DFT results

Q: What does HSE06 on r²SCAN geometries give for an O atom (bonded to 3 Ga; 2.96 Å from the defect) at interstitial H (charge -1; as a hydroxyl; nearest metals Ga at 2.4 Å, In at 2.8 Å, Ga at 2.9 Å, Ga at 3.1 Å and Ga at 3.4 Å) in amorphous oxide of In and Ga in the atomic ratio 1:2 (remark: such values missed their lab check; a learned potential made the glass; metals trap two of the electrons, and in HSE06 such forms are almost never as stable as charge +1)?
A: The NQCC C_Q for ¹⁷O is 6.16 MHz.

Q: What does r²SCAN with semicore states give for an O atom (bonded to 2 In and 2 Ga at 1.99 to 2.48 Å) in amorphous In-Ga oxide (In:Ga = 2:1) (defect-free, quenched sample 8) (remark: such values missed their lab check; a learned potential made the glass)?
A: The NQCC C_Q for ¹⁷O is 2.37 MHz.

Q: What does HSE06 on r²SCAN geometries give for an O atom (bonded to 3 Ga and 1 Zn; to 2 Ga and 1 Zn without the defect; 2.92 Å from the defect) at an O vacancy (charge +2; the missing O was bonded to 3 Ga; nearest metals Ga at 2.4 Å, Ga at 2.8 Å, Ga at 2.9 Å, Ga at 3.2 Å and Ga at 3.3 Å) in amorphous In-Ga-Zn oxide (In:Ga:Zn = 1:4:1) (remark: such values missed their lab check; a learned potential made the glass; includes a lasting rearrangement of the glass; the sign means little, as η is near 1)?
A: The NQCC C_Q for ¹⁷O is -2.68 MHz.

Task: estimate the HSE06 on r²SCAN geometries result for an O atom (bonded to 1 In, 1 Ga and 2 Zn; 3.70 Å from the defect) at an O vacancy (charge +2; the missing O was bonded to 1 Ga and 2 Zn; nearest metals Zn at 2.3 Å, Zn at 2.4 Å, Zn at 2.9 Å, Ga at 3.0 Å and Ga at 3.1 Å) in a-InGaZnO (In:Ga:Zn = 1:3:6) (remark: such values missed their lab check; a learned potential made the glass; includes a lasting rearrangement of the glass; the sign means little, as η is near 1).
Answer: NQCC C_Q for ¹⁷O 2.04 MHz

Q: What does LAK on r²SCAN geometries give for an O atom (bonded to 1 Ga and 2 Zn; 2.47 Å from the defect) at interstitial H (charge -1; as H on metal; nearest metals Zn at 1.6 Å, Zn at 1.7 Å, Zn at 2.0 Å, Zn at 2.7 Å and Zn at 3.4 Å) in amorphous oxide of Ga and Zn in the atomic ratio 1:2 (remark: such values missed their lab check; a learned potential made the glass; usually not the lowest form at this charge)?
A: The NQCC C_Q for ¹⁷O is 4.39 MHz.

Task: estimate the LAK on r²SCAN geometries result for an O atom (bonded to 3 Ga; 2.87 Å from the defect) at an O vacancy (charge +2; the missing O was bonded to 2 Ga and 1 Zn; nearest metals Zn at 2.1 Å, Ga at 2.4 Å, Ga at 2.6 Å, Ga at 2.9 Å and Ga at 3.2 Å) in amorphous oxide of Ga and Zn in the atomic ratio 5:1 (remark: such values missed their lab check; a learned potential made the glass).
Answer: NQCC C_Q for ¹⁷O 6.04 MHz

Task: estimate the HSE06 on r²SCAN geometries result for an O atom (bonded to 3 Ga; 4.00 Å from the defect) at an O vacancy holding one H (charge +1; as H on metal; the missing O was bonded to 4 Ga; nearest metals Ga at 1.9 Å, Ga at 2.2 Å, Ga at 2.3 Å, Ga at 2.5 Å and Ga at 3.3 Å) in amorphous In-Ga oxide (In:Ga = 1:5) (remark: such values missed their lab check; a learned potential made the glass).
Answer: NQCC C_Q for ¹⁷O 2.84 MHz

Task: estimate the HSE06 on r²SCAN geometries result for an O atom (bonded to 2 In and 2 Zn; 3.86 Å from the defect) at an O vacancy with one H 3.8 Å away (charge -1; as H on metal; the missing O was bonded to 3 In and 1 Zn; the metals nearest to the vacant site are Zn at 1.8 Å, In at 1.8 Å, In at 2.2 Å, Zn at 2.9 Å and In at 3.2 Å) in amorphous In-Zn oxide (In:Zn = 2:1) (remark: such values missed their lab check; a learned potential made the glass; it may ionize in a larger cell; metals trap two of the electrons, and in HSE06 such forms are almost never as stable as charge +1).
Answer: NQCC C_Q for ¹⁷O 2.36 MHz